DFT results

| formula | space group | system | functional | result |
|---|---|---|---|---|
| Ca2SnO4 | Pbam | Na_Ca defect, 1 out of 8 | r²SCAN | total spin magnetic moment of the cell 1 μ_B; largest single-site spin moment (m_max) 0.173 μ_B |
| (101) Ba2CaCu2ZnO6 surface | P4/mmm | 7.3 Å thick film | r²SCAN | DOS near EF (about ±0.2 eV) 0.387 states/eV per atom |
| (11-20) CaPtAs surface | P-6m2 | 6.3 Å thick film | HSE | DOS near EF (about ±0.2 eV) 0.417 states/eV per atom |
| MgZn2WN4 | I-42m | - | PET-OMat-S (machine-learned potential) | ΔHf -0.52 eV atom⁻¹ |
| La4In3GaO12 | P-1 | - | SevenNet-l3i5 (machine-learned potential) | volume 14.0 A^3/atom |
| (001) Ga2Al5N7 surface | C2/m | 12.8 Å thick film | HSE | theoretical E_gap 2.95 eV |
| Y4PtAl3 | Pmm2 | Va_Y⁰ defect (next to 6 Al and 1 Pt), 32 atoms per supercell, pure elements as reference | SevenNet-0 (machine-learned potential) | energy of formation 1.85 eV |
| Pd2Te3 | - | film with its surfaces parallel to the (10-10) planes, t ≈ 11 Å, outermost Te atoms replaced with S | HSE | DOS near EF (about ±0.2 eV) 0.259 states/eV per atom |